{"compound": "CoPt3Ni2Si3", "space_group": "#44", "system": "+1.5% uniaxial strain along [001]", "method": "PET-OMat-S (machine-learned potential)", "volume [Å³ per atom]": 13.7}